Computed values

Calculations on the (100) face of CaPdPtGe2 (P4/nmm) (4.3 Å film) with HSE06 yield a computed E_g of 0.0 eV.

Calculations on a slab cut parallel to the (001) plane of Mg3PtPd (about 9 Å thick ({110} on the underlying tetragonal axes), with Li for the outermost Mg) with HSE12s yield a work function Φ of 3.5 eV.

Calculations on a neutral F vacancy (site 1 of 2) in LiH2AsOF6 (Imma) (44-atom cell) with r²SCAN+rVV10 (remark: doubtful: differences from other cells or methods may come from unequal k-meshes, smearings or other settings) yield a maximum spin magnetic moment on a single atom of 0.173 μB.

Calculations on the (110) face of Heusler HfPd2Sn (6.9 Å film) with HISS yield a computed E_g of 0.0 eV.

Calculations on a neutral Ta vacancy (site 1 of 2) in HfTa4VC4 (R-3m) (40-atom cell) with r²SCAN+D3(BJ)-ATM+SOC yield a density of states within about 0.4 eV of the Fermi energy of 0.348 states/eV per atom.

Calculations on substitutional Ag on the Cu site (12-fold site) in Hf3Cu4Si2 (P-62m) (1 in 12) with vdW-DF2 yield a density of states within about 0.4 eV of the Fermi energy of 0.352 states/eV per atom.

With r2SCAN, we obtain for Au5AgGa2 (I4/mcm) a unit cell dimension a of 7.076 Å and a cell parameter along the c axis of 11.02 Å.

Calculations on a neutral O vacancy (site 3 of 4) in YScGe2O7 (C2) (33-atom cell, from the pure elements) with LDA (remark: doubtful: it includes the strain energy of another functional's geometry) yield an energy of formation of 4.1 eV.

With HSE06, we obtain for the (100) face of Hf4Rh3Zn (I4/mmm) (11.6 Å film) a density of states within about 0.2 eV of the Fermi energy of 0.424 states/eV per atom.

With HSEsol, we obtain for the (001) face of epsilon-Cu3Sn (Pmmn) (14.3 Å film) a work function Φ of 4.6 eV.

Calculations on substitutional Al on the Ti site in ZnTiF6 (P-31c) (1 in 6) with r2SCAN yield a total spin moment m_s of the cell of 1 μB and a maximum spin magnetic moment on a single atom of 0.082 μB.

Calculations on the (010) face of MnPt2Zn8 (Immm) (10.5 Å film) with PBEsol (remark: not the ground state) yield a density of states within about 0.2 eV of the Fermi energy of 0.396 states/eV per atom and a maximum spin magnetic moment on a single atom of 3.518 μB.